CoIrGe2 (P4/mmm)
functional: DFT-PBEsol
lowest optical phonon at the zone centre (negative if imaginary): 62.03 cm⁻¹

Ga3Al2InTe3Se3 (Cm)
functional: r2SCAN+D3(BJ)
hole mass (harmonic mean over directions): 0.559 m_e
energy of mixing from InGa5Te3Se3 and InAl5Te3Se3 in the Cm structure: -21.59 meV/atom

Ga2ZnMgSr (I-4m2), (100) surface, 6.5 Å thick film
functional: DFT-PBEsol
surface energy: 1.00 J/m2

arsenopyrite-type FeAsSe, (001) surface, 10.8 Å thick film
functional: HISS
remark: doubtful: it includes the strain energy of another functional's geometry
surface energy: 0.64 J/m2

BiSbO3 (P2_1)
functional: GW (G0W0@r2SCAN)
theoretical band gap: 3.03 eV

MoTaTi2Si4 (Pmm2), neutral Mo-on-Ti antisite (Mo_Ti) (next to 4 Mo, 6 Si and 2 Ti), 32-atom supercell
functional: DFT-PBEsol
density of states within about 0.4 eV of the Fermi level: 0.540 states/eV per atom

Al2Cu4Sr3 (C2/m), Y atom occupying a Sr lattice site (Y_Sr) (15-fold site), 1/9 substitution
functional: r2SCAN+SOC
remark: doubtful: it includes the strain energy of another functional's geometry
substitution energy: -0.38 eV

PtNb2Si2 (C2/m), Au atom occupying a Pt lattice site (Au_Pt), 1/6 substitution
functional: HSE12
density of states within about 0.4 eV of the Fermi level: 0.275 states/eV per atom

AlRh4 (I4/m), Sn atom occupying an Al lattice site (Sn_Al), dopant: Sn, 16.7%
functional: DFT-r2SCAN
density of states within about 0.4 eV of the Fermi level: 0.923 states/eV per atom

CsAuTe2Se (C2/c)
functional: DFT-HSE06
energy of formation: -0.51 eV/atom

Bi2ZnSr6 (P31m), neutral Sr vacancy (V_Sr) (11-fold site), 27-atom supercell
functional: DFT-HSE06
remark: doubtful: the average over energy may be far from the value at the Fermi level itself, and can even change the other way
density of states within about 0.4 eV of the Fermi level: 0.282 states/eV per atom

ZrHfN2O (I4mm)
functional: DFT-HSE06
theoretical widest gap near the Fermi level: 2.838 eV
theoretical gap between filled and empty levels: 2.838 eV